Formula	Space group	Method	Remark	net spin moment [Bohr magnetons per atom]
Lu3AuTa12O36	Pm	r²SCANh	-	0.00
monoclinic NaBiS2 (sodium bismuth sulfide)	C2/c, monoclinic	r²SCAN	-	0.00
orthorhombic Nb3Mn2Si3 (niobium manganese silicide)	Cmcm, orthorhombic	r²SCAN	-	0.00
Zr8Ti15GeO47	P1	r²SCAN	-	0.00
TlIn2GaO5	P63/mmc	r²SCAN	-	0.00
monoclinic Ni4GeO6	C2/m, monoclinic	r²SCAN+U	-	0.00
hexagonal Hf3PtB4 (hafnium platinum boride)	P-6m2, hexagonal	r²SCAN	-	0.00
orthorhombic LaAl2N3 (lanthanum aluminum nitride)	Cmc21, orthorhombic	PBEsol	-	0.00
tetragonal RhPt6Ge (rhodium platinum germanide)	I4mm, tetragonal	r²SCAN	-	0.00
tetragonal La3CsTeSe2	P4/nmm, tetragonal	r²SCAN+rVV10	-	0.00
tetragonal Mg-Pd-Pt compound MgPd2Pt5	I4/mmm, tetragonal	r²SCAN	-	0.00
Li2O	P4/nmm	r²SCAN	-	0.00
monoclinic K2Mo3O10 (potassium molybdenum oxide)	C2/c, monoclinic	r²SCAN	-	0.00
rhombohedral AgNb2Se4 (silver niobium selenide)	R-3m, rhombohedral	r²SCAN+rVV10	-	0.00
trigonal PbAs2O6	P-31m, trigonal	HSEsol	-	0.00
CaAl2Te3S	R3m	r²SCAN	-	0.00
rhombohedral ZnLaSbO	R-3m, rhombohedral	HSE06	-	0.00
monoclinic GaAgTeS	Cc, monoclinic	r²SCAN+rVV10	-	0.00
cubic La-Pt-Hg compound LaPt4Hg	F-43m, cubic	LDA	-	0.00
monoclinic MgNa2SiTe4	Pc, monoclinic	HSE06	-	0.00
monoclinic GaCuTeSe	Cc, monoclinic	r²SCAN+rVV10	-	0.00
AcPd4Au	Cmmm	r²SCAN	-	0.00
orthorhombic Si8O17	Imm2, orthorhombic	r²SCAN	-	0.00
orthorhombic K2MgGe (potassium magnesium germanide)	Cmcm, orthorhombic	r²SCAN	-	0.00
monoclinic ZnGeO3	C2/m, monoclinic	PBEsol	-	0.00
orthorhombic ordered NiGeSe1.5S0.5	Fmm2, orthorhombic	r²SCAN	-	0.00
hexagonal Th5Si4 (thorium silicide)	P6/mmm, hexagonal	r²SCAN	-	0.00
monoclinic Sn4B2O11	P2, monoclinic	r²SCAN	-	0.00
tetragonal Nb2Zr2LiGe2O	P4/nmm, tetragonal	PBEsol	-	0.00
trigonal WSeS	P-3m1, trigonal	r²SCAN+D4	-	0.00
orthorhombic IrRu2Pt2MgO12	Cmmm, orthorhombic	r²SCAN	the magnetic order is undecided	0.00
tetragonal Pt-Cu-Be-Zn compound PtCu2Be8Zn	P-4m2, tetragonal	r²SCAN	-	0.00